## As4Fe4P3Sb (space group Cm, no. 8)
MS0 results
energy of mixing from FeAsP and FeAsSb in the P2/m structure: -2.863 meV/atom

## As2Fe2PSb (space group C2/m, no. 12)
r²SCAN results
energy of mixing from FeAsP and FeAsSb in the P2/m structure: -14.89 meV/atom